DFT results

We ran r2SCAN meta-GGA on CaNiCuGe2 (space group I-4m2, no. 119) and found that its CIELAB lightness L* is 64, its a* coordinate in CIELAB color space is 6, its b* is -15 and its chroma in the CIE L*a*b* colour space is 16.
When Tl2SrPaBr8 (space group P2/m, no. 10) is calculated with r2SCAN+rVV10, the m_e* along b is 4.0 m_0 and the electron effective mass along [10−1] is 30 m_0.
When PdIn6 (space group P4/mmm, no. 123) is calculated with r2SCAN meta-GGA, the enthalpy of formation is -0.15 eV atom⁻¹.
We ran r2SCAN meta-GGA on Hf4W2Al3C3 (space group C2/c) and found that its Hf 5d electron count per atom (filled states) is 3.0, its occupied Hf 5d band center relative to the Fermi level is -3.27 eV, its W 5d electron count per atom (filled states) is 4.8, its occupied W 5d band center relative to the Fermi level is -3.39 eV, its Al 3p electron count per atom (filled states) is 2.2 and its occupied Al 3p band center relative to the Fermi level is -3.19 eV.